Simulation summary

phonons alone in r2SCAN, at 300 K run on ScNiSi (Pnma) finished: mean free path of electrons at 300 K in r2SCAN, with any correction for spin-orbit coupling = 5.4 nm, phonon-limited resistivity at 300 K = 35.83 μΩ cm